rhombohedral Ni(OH)3 (nickel trihydroxide) in No. 146, compare: mixture / RPBE / GGA-RPBE atomic volume 7.58 Å³ per atom / formation energy computed using the RPBE functional -0.737 eV/atom / maximum atomic moment m_max at the RPBE level 1.26 μ_B; vs lab value: Ni(OH)3 (phase not stated): formation enthalpy -669 kJ/mol (298 K, precipitated)
hexagonal Zr5Pt3 in No. 193 / r2SCAN / mean atomic volume 19.9 Å³ per atom
monoclinic RbLiMgO2 in No. 12 / r2SCAN / mass density 3.56 g/cm³ / energy relative to competing phases 3 meV atom⁻¹ / cohesive energy of the solid 4.04 eV/atom
tetragonal Ba2Zn3As2O2 in No. 139 / DD-r²SCANH with spin-orbit coupling / calculated electronic band gap 1.10 eV
LuCdAl in Imma / r2SCAN / modulus of rigidity 48 GPa / elastic modulus (E) 121 GPa
orthorhombic BaCaMgTe2Se in No. 63 / HSE06 / calculated E_g^dir 2.48 eV
Mn2RhIn in I4/mmm / r2SCAN / largest site-resolved magnetic moment 3.96 μ_B / magnetic polarization J 0.00 T / magnitude of the spin polarization at the Fermi level 0.0 % / E(lowest non-FM order) − E(FM) -13.8 meV per magnetic atom
cubic WOsSi in No. 216 / r²SCAN+rVV10 / bulk modulus B 262 GPa
T′-praseodymium cuprate in No. 139 / HSE06 (remark: 4f levels left out) / calculated E_g^dir 2.67 eV
rhombohedral Na2DyScSe4 in No. 166 / r²SCAN+rVV10 (remark: 4f moments left out) / magnetization M 0.00 Bohr magnetons per atom
InAlS3 in P61 / HSEsol / mean atomic volume 23.1 Å³ per atom
tetragonal Bi2Th3O8I2 in No. 139 / DD-r²SCANH with spin-orbit coupling / calculated electronic band gap 2.33 eV